formula; theory; V-N distance to the leaving ligand in the reactant [Å]; total Wiberg-Mayer bond order to the leaving ligand; relaxed force constant of the bond that breaks [N/m]; Bader charge on the leaving ligand in the reactant [e]; electronic dissociation energy to unrelaxed fragments [kJ/mol]
gas-phase reaction VO(NEtMe)3 → VO(NEtMe)2 + NEtMe; PBE0-D3(BJ); 1.847; 0.95; 339; -0.42; 328